We ran r2SCAN+rVV10 on the Bi3Se2S2 (110) surface [No. 12] and found that its ionization potential is 4.8 eV.
We ran r2SCAN+rVV10 on the PaO4B (010) surface [No. 38] and found that its ionization potential is 7.4 eV.
We ran r2SCAN+rVV10 on the γ-cuprous bromide (110) surface [No. 216] and found that its ionization potential is 5.2 eV.
We ran r2SCAN on the Ti12Mg5LiO30 (010) surface [No. 38] and found that its ionization potential is 6.6 eV.